Simulation summary

Calculations on a silicon-for-gallium substitution adjacent to a silicon-for-gallium substitution (Si_Ga–Si_Ga) in 3C-GaP (charge +1, spin 1/2, about C2v symmetry, nucleus: P with 2 Si at 2.30 to 2.31 Å and 2 Ga at 2.42 Å, 2.3 Å from the atom with the most spin) with PBEsol on HSE06 geometries (remark: the isotropic part lacks core polarization; in a test radical the isotropic part was over 25% off the all-electron value) yield an isotropic ³¹P hyperfine coupling a of 595 MHz and an axial ³¹P hyperfine coupling b (A∥ = a + 2b) of -11.7 MHz.